Simulation summary

MgAl2O4 spinel (Fd-3m), Ca on Al's site by DFT (r2SCAN) → distance from the Ca atom to its nearest neighbour, O (charge 0) 2.15 Å, displacement of the Ca atom from the lattice site (charge 0) 0.02 Å, distance from the Ca atom to its nearest neighbour, O (charge -1) 2.21 Å, displacement of the Ca atom from the lattice site (charge -1) 0.00 Å
YAG (Y3Al5O12) (Ia-3d), Ca on Al's site, on the 16a site with 6 O neighbours at a mean 1.92 Å by DFT (r2SCAN) → distance from the Ca atom to its nearest neighbour, O (charge +1) 2.19 Å, displacement of the Ca atom from the lattice site (charge +1) 0.08 Å, distance from the Ca atom to its nearest neighbour, O (charge 0) 2.21 Å, displacement of the Ca atom from the lattice site (charge 0) 0.06 Å, distance from the Ca atom to its nearest neighbour, O (charge -1) 2.22 Å, displacement of the Ca atom from the lattice site (charge -1) 0.00 Å
MgZnO2 (Pmc21), Ca on Zn's site, an ordered alloy by DFT (r2SCAN) (remark: this charge state isn't settled) → distance from the Ca atom to its nearest neighbour, O (charge 0) 2.19 Å, displacement of the Ca atom from the lattice site (charge 0) 0.09 Å